Computed values

Task: estimate the r2SCAN meta-GGA result for Sr₂CaBN₃ (#123).
Answer: harmonic average of the effective mass of holes over crystal directions 0.672 m_e

Task: estimate the TASK result for Ca2CdZn3Se6 (P3m1).
Answer: calculated energy gap 2.78 eV

Task: estimate the r2SCAN meta-GGA result for zinc-blende CdTe (biaxial ε_∥ = -1%, (110) plane).
Answer: energy difference ΔE with respect to the unstrained lattice 1.416 meV/atom and average of the two in-plane principal stresses (tension taken as positive) -0.647 GPa

Q: What does DFT-LDA give for Nb₇Pt (#139) (lattice fixed to that of V₇Pt)?
A: The calculated energy gap is 0.00 eV.